Calculated properties

Q: What does r²SCAN give for SnTaNi2 (space group P6_3/mmc)?
A: The average Bader charge of Ni is -0.68 e, the average Bader charge of Ta is 1.26 e and the average Bader charge of Sn is 0.10 e.

Q: What does r²SCAN give for CoV2B2 (space group P4/mbm)?
A: The absorption cross section per particle volume (C_abs/V) for a small sphere immersed in water, 400 to 700 nm is 11 μm²/μm³ and the absorption cross section per particle volume (C_abs/V) for a small sphere immersed in water, 700 to 1350 nm is 3.8 μm²/μm³.

Q: What does r²SCAN give for PdRu3Ti4 (space group Pmmm)?
A: The Drude plasma energy ħΩ_p is 3.63 eV, the rms electron group velocity at EF is 3.08 ×10⁵ m/s, the ρ0 × λ is 13.3 ×10⁻¹⁶ Ω m², the lowest Drude plasma frequency is 2.44 eV, the Drude plasma energy (maximum over directions) is 4.14 eV and the figure of merit ρλ along the optimal transport axis is 10.1 ×10⁻¹⁶ Ω m².

Q: What does r²SCAN give for Sr3PtAl3Ge2 (space group P-62m)?
A: The unscreened free-electron (Drude) plasma energy is 2.84 eV, the unscreened plasma energy (minimum over polarisation directions) is 2.14 eV, the lowest volume plasmon energy Ep is 13.40 eV, the solar absorptance of an opaque sample is 49 %, the light transmittance τv of a 10 nm layer is 23 % and the spectral width of the hyperbolic regime is 0.00 eV.

Q: What does r²SCAN shifted to the HSE06 gap with spin–orbit coupling give for K2H2Po (space group C2/c)?
A: The RI (long-wavelength limit) is 2.00, the electronic dielectric constant is 4.00, the n(589 nm) is 2.18, the long-wavelength refractive-index anisotropy is 0.048, the optical birefringence at 589 nm is 0.074 and the reciprocal dispersive power is 6.6.

Task: estimate the r²SCAN result for Au5BaSi2 (space group Pnma).
Answer: volumetric mass density 11.7 g/cm^3

Task: estimate the r²SCAN+U+rVV10 result for TiNbI6 (space group C2/m).
Answer: density of states effective mass for electrons 1.9 mₑ, effective DOS Nc (T = 300 K) 6.5e+19 per cm³, energy offset of the next same-spin conduction band 0.00 eV, ΔE from CBM to opposite-spin CBM 0.29 eV, hole effective mass 0.90 mₑ and mdh* 2.0 mₑ

Task: estimate the r²SCAN+rVV10 result for Re2Hg5O10 (space group P2_1/c).
Answer: formation enthalpy -1.15 eV per atom

Q: What does r²SCAN+U give for CeK2CsF6 (space group R3)?
A: The number of 4f electrons per cerium atom in filled states is 1.2, the normalized first moment of the occupied Ce 4f projected density of states about the VBM is -0.45 eV, the number of 2p electrons per fluorine atom in filled states is 5.6 and the normalized first moment of the occupied F 2p projected density of states about the VBM is -5.16 eV.

Q: What does r²SCAN+rVV10 give for Pu2ScTl3Te6 (space group C2/m)?
A: The number of 6s electrons per thallium atom in filled states is 1.9, the normalized first moment of the occupied Tl 6s projected density of states about the VBM is -4.96 eV, the number of 6p electrons per thallium atom in filled states is 1.0, the number of 3d electrons per scandium atom in filled states is 1.6, the normalized first moment of the occupied Sc 3d projected density of states about the VBM is -2.16 eV and the number of 6d electrons per plutonium atom in filled states is 2.1.

Task: estimate the r²SCAN result for TiBaTeO6 (space group P-31c).
Answer: average QTAIM atomic volume of Ba 25.8 Å³, average QTAIM atomic volume of Ti 6.9 Å³, average QTAIM atomic volume of Te 8.6 Å³ and average QTAIM atomic volume of O 15.8 Å³

Task: estimate the r²SCAN result for FeLiAs (space group P4/nmm).
Answer: largest sphere-integrated spin magnetic moment 2.82 Bohr magnetons

Q: What does r²SCAN give for ThSi2-type PuSi2?
A: The Drude plasma energy ħΩ_p is 2.00 eV, the rms electron group velocity at EF is 2.62 ×10⁵ m/s, the ρ0 × λ is 35.4 ×10⁻¹⁶ Ω m², the lowest Drude plasma frequency is 1.55 eV, the Drude plasma energy (maximum over directions) is 2.67 eV and the figure of merit ρλ along the optimal transport axis is 20.9 ×10⁻¹⁶ Ω m².

Q: What does r²SCAN give for Al2NbTa2 (space group P4/mbm)?
A: The Ta 5d PDOS at EF (states/eV/Ta atom) is 0.43, the Nb 4d PDOS at EF (states/eV/Nb atom) is 0.48 and the Al 3p PDOS at EF (states/eV/Al atom) is 0.062.

Task: estimate the r²SCAN result for ZnNb6Ta (space group Pm-3).
Answer: nearest-neighbour spacing d(Nb–Nb) 2.60 angstrom, Ta–Nb nearest-neighbor distance 2.91 angstrom and Nb–Zn nearest-neighbor distance 2.92 angstrom

Task: estimate the r²SCAN result for TlMnSe2 (space group R-3m).
Answer: wavelength at the reflectance minimum 560 nm and reflectance at the dip minimum 27 %